First-principles data

Calculations on Sc4C3 (I-43d) with RPBE//rev-vdW-DF2 (remark: not checked against measurements) yield a ΔHf(298 K), harmonic approximation of -0.496 eV atom⁻¹.
Calculations on the gas-phase dissociative electron attachment e⁻ + MoF3(NH2) → MoF3⁻ + NH2 with B2GP-PLYP-D3(BJ)//ωB97X-D3(BJ) (remark: not checked against measurements; a ground state's spin is unsure) yield a 0 K thermochemical threshold energy of 1.70 eV.
With scalar-relativistic r2SCAN, we obtain for a single gas-phase pair of neutral Kr and Pb atoms (lowest-energy spin-unrestricted solution found) a ⟨S²⟩ at 0.35 Å of 2.01, a ⟨S²⟩ at 0.4 Å of 2.01, a ⟨S²⟩ at 0.45 Å of 6.01, a ⟨S²⟩ at 0.5 Å of 6.01, a ⟨S²⟩ at 0.6 Å of 6.01 and a ⟨S²⟩ at 0.7 Å of 2.03.
With LAK on r2SCAN geometries, we obtain for a Ga atom (bonded to 4 O; 3.86 Å from the defect) at an O vacancy holding one H (charge -1; as H on metal; the missing O was bonded to 2 In, 1 Ga and 1 Zn; nearest metals In at 1.5 Å, In at 1.8 Å, In at 2.6 Å, In at 2.8 Å and Ga at 3.4 Å) in amorphous mixed oxide of indium, gallium and zinc in the atomic proportions 2:3:1 (remark: such values missed their lab check; a learned potential made the glass; metals trap two of the electrons, and in HSE06 such forms are almost never as stable as charge +1) a ⁷¹Ga QCC (C_Q) of -19.5 MHz.
Calculations on H at an interstitial site in amorphous In-Zn oxide (In:Zn = 5:1 at. ratio) (sample-averaged, Fermi level at the conduction band minimum (n-type limit), ½H₂ reference) with DD-PBE0 (remark: a learned potential made the glass; not checked against measurements) yield a formation energy of the most favorable site in the +1 charge state of -1.36 eV and a formation energy at the energetically preferred site for net charge -1, taking only the hydride form for the -1 state of 0.70 eV.
Calculations on interstitial Mo in wurtzite GaN (P63mc) (net spin 0 μB at charge +4 and 1 μB at charge +3, in a metastable form at charge +3) with DD-r2SCAN (remark: a lower electronic state was found; such values missed their lab check) yield a PL band width W(0 K) for electron capture by the +4 state of 0.44 eV.
With r2SCAN + Boltzmann transport with a constant mean free path, we obtain for Ni3B (Pnma) (r2SCAN structure, axes c < a < b) (remark: this method missed its lab check; the bands' parts of the mean Hall coefficient nearly cancel, so unequal scattering could change even its sign) an apparent carrier concentration from the magnitude of the mean Hall coefficient at 295 K of 9.80 ×10²² cm⁻³ and a μ_Hall/ℓ (T = 295 K, MFP ℓ in nm) of 0.605 cm² V⁻¹ s⁻¹.
With GGA-PBEsol, we obtain for the band of the Si-H stretch of SiH bonded to Ge and two Si (one mode per cell) at the reacting site after the step H* + H* → H2(g) (at two bonded surface atoms (Si-H and Ge-H)) on H-covered Si(110) (1.3 nm² cell) (remark: not checked against measurements; the product may have lower forms; rough, from few k-points) an IR band intensity per simulation cell (sum over both field directions parallel to the surface) of 61 km/mol.